According to HSE06 ΔSCF on r2SCAN+rVV10 geometries, a surface Cu atom (bonded to 2 H and O, and to B of the adsorbate; 0.5 Å below the adsorbate-free surface's top heavy atom) beside reacted B2H6 (rearranged) on pristine Cu2O(111) (coverage = 0.81/nm2) (remark: its lab check passed, but had no case like this; another termination may be more stable; the surface is metastable, as it has a lower form; includes a rearrangement of the slab; other products may be lower; less sure for a transition metal in a compound) has an EB(Cu 2p3/2) − EB(substrate Cu 2p3/2) of 0.47 eV.